First-principles data

tetragonal PdSr2BaBO2N [P4/nmm] was studied in r²SCAN+rVV10, where its magnetic moment per atom equals 0.00 μB per atom.
Within r²SCAN+U, CrMoO4 [P-421m] is found to have a magnetic moment per atom of 0.67 μB per atom.
Within r²SCAN+rVV10, tetragonal Mg6K5CsF18 [P4/mmm] is found to have a magnetic moment per atom of 0.00 μB per atom.
Within r²SCAN+rVV10, orthorhombic Y2Se2S [Pnma] is found to have a magnetic moment per atom of 0.00 μB per atom.
Within r2SCAN, orthorhombic BeBaNH3 [Pnma] is found to have a magnetic moment per atom of 0.00 μB per atom.
Within r2SCAN, monoclinic AlNb3Zr2GeSi2 [P2_1] is found to have a magnetic moment per atom of 0.00 μB per atom.
Within MS2, rhombohedral ordered Hf2IrPdSnSb0.5As0.5 [R3m] is found to have a magnetic moment per atom of 0.00 μB per atom.
Within r²SCAN+rVV10, NaBe6Br13 [R-3] is found to have a magnetic moment per atom of 0.00 μB per atom.
Within r2SCAN, triclinic Ba8Sr7HgO32 [P1] is found to have a magnetic moment per atom of 0.00 μB per atom.
Within PBEsol, Mg8(TeO4)(SO4)7 [Cmm2] is found to have a magnetic moment per atom of 0.00 μB per atom.
hexagonal Cu3Ni2Ce [P6/mmm] was studied in PBEsol, where its magnetic moment per atom equals 0.00 μB per atom.
tetragonal ordered Mg0.25Zn0.75O [P-4m2] was studied in HSE06, where its magnetic moment per atom equals 0.00 μB per atom.
rhombohedral Pd7Zn6PbF42 [R-3] was studied in PBEsol, where its magnetic moment per atom equals 0.00 μB per atom.
Pt2Ti5N4 [P-3m1] was studied in LDA, where its magnetic moment per atom equals 0.00 μB per atom.
Within r²SCAN+rVV10, CsSeS [P-1] is found to have a magnetic moment per atom of 0.00 μB per atom.
Within r2SCAN, monoclinic Au2As3 [C2/m] is found to have a magnetic moment per atom of 0.00 μB per atom.
Ni6PtSi [Fm-3m] was studied in r2SCAN, where its magnetic moment per atom equals 0.44 μB per atom.
orthorhombic Pt2La2SiAs [Imm2] was studied in r2SCAN, where its magnetic moment per atom equals 0.00 μB per atom.
Within r2SCAN, monoclinic Hf2MgYbS6 [C2/m] is found to have a magnetic moment per atom of 0.00 μB per atom.
Within r²SCAN+rVV10, scheelite SrWO4 [I41/a] is found to have a magnetic moment per atom of 0.00 μB per atom.
hexagonal W3Al4N8 [P6_3/mmc] was studied in r2SCAN, where its magnetic moment per atom equals 0.00 μB per atom.
RbB4CN3 [P-62m] was studied in r2SCAN, where its magnetic moment per atom equals 0.00 μB per atom.
Within HSE06, monoclinic CaLiNaSiTe4 [P2_1/m] is found to have a magnetic moment per atom of 0.00 μB per atom.
Within r2SCAN, rhombohedral Ga4PtPd3 [R3] is found to have a magnetic moment per atom of 0.00 μB per atom.